DFT (r2SCAN) gives ZrTiSb (space group I4/mmm) a Sb 5p orbital occupancy per atom of 3.7 and a centre of gravity of the occupied Sb 5p states with respect to the Fermi energy of -3.97 eV.